[r2SCAN] Cd5Ge3H (I4/mcm) (remark: doubtful: it includes the strain energy of another functional's geometry): formation energy = 0.3 eV/atom
[PBEsol] MoNb7N8 (P2/m, monoclinic): formation energy = -1.1 eV/atom